Simulation summary

## WSi2 in #139, atomic site-swapping disorder, direction-averaged, atomic motion neglected, long-range order 0.76, ordered limit 1, random limit 0
r2SCAN + Kubo-Greenwood on PBEsol geometries results
remark: not checked against measurements; the true value may be far higher, owing to localization; the host has few or slow carriers, so it may be off severalfold; spin-orbit coupling, which is left out, would probably raise it
ρ_res: 325 micro-ohm cm

## polar o-HfO2 co-doped on the cation sublattice with In (12.5%) and Ta (12.5%), cell relaxed to zero stress, single Hf24In4Ta4O64 SQS, all units switched together through Pbcm, oxygen penetrating the cation planes
LDA results
remark: the same calculation in r2SCAN+rVV10 missed its lab check; real films switch at far lower fields
intrinsic coercive field for forward switching, from the steepest slope of the energy path: 19.3 MV/cm
backward intrinsic coercive field (maximum-slope estimate from the switching path): 17.4 MV/cm

## elementary step CH2N* → CH2* + N* over the nitrogen-terminated (10-11) facet of ε-phase TaN
optB88-vdW//rev-vdW-DF2 results
remark: not checked against measurements
ΔE of reaction with adsorbates at infinite separation: -0.48 eV

## Mo at the Σ11 (113)[1-10] symmetric tilt grain boundary in fcc Rh, one solute atom per 0.84 nm²
RPBE results
remark: the same calculation in r2SCAN missed its lab check
solute binding energy at the most stable site relative to a substitutional site in bulk Rh, negative if bound: -0.01 eV

## amorphous InGaZnO4 cooled from the melt at 270 K/ps, Ga atom (bonded to 4 O; 2.72 Å from the defect) at interstitial H (charge -1; as H on metal; nearest metals Ga at 1.8 Å, Zn at 1.8 Å, Zn at 2.0 Å, Ga at 2.7 Å and In at 3.5 Å)
r2SCAN results
remark: such values missed their lab check; a learned potential made the glass; usually not the lowest form at this charge
NQCC C_Q for Ga-71: 22.6 MHz
quadrupolar asymmetry parameter ηQ: 0.12

## Si, Tc interstitial, charge 0, spin 1/2, about D2d symmetry, nucleus: Si with 4 Si at 2.35 to 2.39 Å and 1 Tc at 2.74 Å, 2.74 Å from the atom with the most spin, mean of 4 alike
HSE06 results
remark: sensitive to the k-mesh; the isotropic part lacks core polarization
smallest-magnitude principal value of the ²⁹Si hyperfine tensor: 13.0 MHz
²⁹Si hyperfine parameter A2 (principal values ordered by magnitude): 15.0 MHz
largest-magnitude principal value of the ²⁹Si hyperfine tensor: 15.8 MHz

## α-cristobalite SiO2 cut along the (101) plane and hydroxylated to 4.9 Q³ Si–OH groups per nm², etch step (*O)2SiCl2 + HF(g) → (*O)SiCl2F + *OH (HF breaking the Si-O back bond; once the site has reacted with 1 HCl), 1.63 nm² supercell
r2SCAN+rVV10 results
remark: charges from the smooth valence density
net Bader charge on the Si atom involved in the reaction at the transition state: 3.11 e
net Bader charge on the O atom involved in the reaction at the transition state: -1.55 e
net Bader charge on the F atom involved in the reaction at the transition state: -0.79 e
net Bader charge on the H atom involved in the reaction at the transition state: 0.69 e

## the aqueous reaction H3PO4 + SiH3(OSiH3) → P(O)(OH)2(OSiH3) + SiH3(OH), undissociated molecules at 1 mol/L in pure water, no explicit solvent
DLPNO-CCSD(T)/CBS//B3LYP-D4 plus ωB97M-V/SMD solvation results
remark: checked against only a few measurements
ΔG_rxn at 25 °C: 8.5 kJ mol⁻¹

## OH-terminated amorphous HfO2 (6.7 OH nm⁻²), reaction O-H* + Ru(EtCp)(dmpd) → O-Ru(EtCp)* + Hdmpd (Ru(EtCp)(dmpd) = (2,4-dimethylpentadienyl)(ethylcyclopentadienyl)ruthenium), 1.19 nm² surface unit cell
HSE06-D3(BJ)//r2SCAN+rVV10 results
remark: r2SCAN+rVV10 missed its lab check on barriers; one patch of a glass that a learned potential made
ΔE‡ (from the adsorbed state): 1.55 eV
TS energy relative to separated reactants: -0.09 eV

## bond cleavage in adsorbed MoO2Cl2 yielding MoO2Cl* + Cl* on the Mo/Si termination of tetragonal MoSi2(110)
rev-vdW-DF2 results
remark: this method puts whole depositions too far uphill
ΔE of reaction with adsorbates at infinite separation: 0.06 eV

## OH adsorbed on Al-terminated RuAl(100) precovered with 20.5 O per nm², 1.07 nm² cell
rev-vdW-DF2 results
remark: the surface itself rearranges; the layer rearranges into a higher form than its reference, and a lower one may exist; an adsorbed state may be short-lived; the layer has a lower arrangement that the search missed; may include a further rebuilding of the surface
q_Bader(ads): -0.90 e
ΔWF on adsorption: 0.04 eV
highest harmonic vibrational frequency of the adsorbate: 2045 cm-1

## Mn–Sb pair (neutral atoms, isolated), ΔE = E_pair − ΣE_atom, lowest electronic state identified
scalar-relativistic LDA results
remark: not checked against measurements
interaction potential at an internuclear distance of 0.7 Å: 618.7 eV
interaction potential at an internuclear distance of 0.8 Å: 381.4 eV
interaction potential at an internuclear distance of 0.9 Å: 245.8 eV
interaction potential at an internuclear distance of 1 Å: 159.8 eV
interaction potential at an internuclear distance of 1.1 Å: 103.3 eV
interaction potential at an internuclear distance of 1.2 Å: 65.93 eV

## a-In-Zn-O (cation ratio In:Zn = 1:3), O atom (bonded to 1 In and 3 Zn; 3.85 Å from the defect) at interstitial H (charge -1; as a hydroxyl; nearest metals Zn at 2.2 Å, Zn at 2.3 Å, In at 2.5 Å, In at 2.6 Å and In at 2.6 Å)
r2SCAN results
remark: such values missed their lab check; a learned potential made the glass; it may ionize in a larger cell; metals trap two of the electrons, and in HSE06 such forms are almost never as stable as charge +1; includes a lasting rearrangement of the glass
¹⁷O quadrupolar coupling constant C_Q: 2.08 MHz
quadrupolar asymmetry parameter ηQ: 0.73

## AlN, diffusion of the As(N)-V(N) complex, path: the lowest for long-range travel within one plane, charge +1
HSE06 results
remark: a rival form or path lies close; not checked against measurements
migration volume (positive if pressure raises the barrier): 4.9 Å³
biaxial strain sensitivity of the activation energy for migration, (001) plane, tension positive: -16 meV/%
lower limit over orientations of the slope of hopping barrier versus tensile strain, uniaxial loading along [100]: -47 meV/%
max. dE_m/dε over orientations (uniaxial stress ∥ [100], tensile ε > 0): 59 meV/%

## a-InGaZnO (In:Ga:Zn = 3:1:2), O atom (bonded to 4 In at 2.20 to 2.39 Å), pristine structure from quench run 7
HSE06 on r2SCAN geometries results
remark: such values missed their lab check; a learned potential made the glass
¹⁷O quadrupolar coupling constant C_Q: 3.70 MHz

## Ru(C6H6)(chd) adsorbed on Ru(0001), chd: 1,3-cyclohexadiene
optB88-vdW//rev-vdW-DF2 results
remark: the same calculation in rev-vdW-DF2 missed its lab check on binding energies
harmonic Gibbs free energy of adsorption at 10 Pa and 200 °C: -0.34 eV
harmonic Gibbs free energy of adsorption at 10 Pa and 300 °C: -0.07 eV
harmonic Gibbs free energy of adsorption at 10 Pa and 400 °C: 0.20 eV

## dissociation of NiCl(NH2) into Ni(NH2) and Cl in the gas phase
B2GP-PLYP-D3(BJ)//ωB97X-D3(BJ) results
remark: not checked against measurements; spin-contaminated; an electronic state is unsure
ΔE_diss(0 K): 4.66 eV

## Ne–Bi pair (neutral atoms, isolated), ΔE = E_pair − ΣE_atom, lowest electronic state identified
scalar-relativistic r2SCAN results
remark: not checked against measurements; lacks spin-orbit coupling, which matters here
interaction potential at an internuclear distance of 0.9 Å: 173.7 eV
interaction potential at an internuclear distance of 1 Å: 111.9 eV
interaction potential at an internuclear distance of 1.1 Å: 71.57 eV
interaction potential at an internuclear distance of 1.2 Å: 46.06 eV
interaction potential at an internuclear distance of 1.3 Å: 29.99 eV
interaction potential at an internuclear distance of 1.4 Å: 19.84 eV

## Si4O5N2/Si(001), added F atom (bonded to 1 Si at 1.58 Å; 2.9 Å into the amorphous Si4O5N2 from the interface) at a Si dangling bond (backed by two N and one O) with added F (charge 0; 2.4 Å into the amorphous Si4O5N2 from the interface) in a stack
HSE06 results
remark: one small model of the interface
ground-state F partial charge from intrinsic atomic orbitals: -0.53 e

## 2-atom copper nucleus on the surface of monolayer MoS2, lowest-energy structure found, unreacted with the surface
PBEsol results
remark: the same calculation in r2SCAN+rVV10 missed its lab check
−E_form per atom of the adsorbed cluster, relative to isolated adatoms (positive = stable): 0.28 eV
E_detach (one atom to an isolated adatom): 0.56 eV
formation energy per atom relative to the bulk metal: 2.00 eV
average binding energy per atom of the supported cluster, free-atom reference (positive = bound): 2.08 eV

## Al3Ni2 in #164, Si substituting for Al, crystallographic position 2d, occupied by Al in the ideal crystal
r2SCAN results
remark: not checked against measurements
E_f − E_f,min for Si sites, Ni-rich limit bounded by zero native defect formation energy: 0.02 eV
E_f − E_f,min for Si sites, Al-rich limit bounded by zero native defect formation energy: 0.05 eV
formation energy above that of the most favorable Si site, for chemical potentials at the middle of their allowed range: 0.02 eV

## clean In0.5Ga0.5As(110), reaction PH3(g) → PH2* + H* (dissociative adsorption; PH2 goes to the Ga atom and H to the As atom) at two bonded surface atoms (bare Ga and bare As), 1.46 nm² cell
ωB97M-V//r2SCAN+rVV10 results
remark: r2SCAN+rVV10 missed its lab check on barriers; one random arrangement of the alloy
transition-state energy relative to the adsorbed state: 1.64 eV
transition state energy with respect to the isolated reactants: 0.92 eV
reverse barrier height Eb,rev: 1.42 eV

## a (111) superlattice of perovskite SrTiO3 and CaHfO3, 2 and 2 cation planes in turn, stress-free, space group R3, pseudocubic axes a ≤ b ≤ c, single domain at 0 K and fixed strain
PBEsol results
remark: the same calculation in r2SCAN+rVV10 missed its lab check; the cell is polar, so this may be a frozen ferroelectric's response; omits the quantum motion that keeps real SrTiO3 non-polar
orientationally averaged static dielectric constant: 38.6
total (electronic + ionic) out-of-plane dielectric constant: 36.8
static dielectric constant along a: 38.5
b-axis static dielectric constant: 38.5
εc(0): 38.7

## AuSrSi3 in #107, relaxed using the r2SCAN functional
r2SCAN + Boltzmann transport with a constant mean free path results
remark: this method missed its lab check; so anisotropic that a polycrystal's value can lie far from the mean
initial slope dρ_H/dB of the ordinary Hall resistivity for B ∥ a at 295 K (negative if electron-like): 8.17 ×10⁻¹⁰ m³/C
low-field ordinary Hall coefficient RH at 295 K for B ∥ c: 7.16 ×10⁻¹⁰ m³/C
low-field ordinary Hall constant at 295 K, averaged over field directions (positive if hole-like): 7.83 ×10⁻¹⁰ m³/C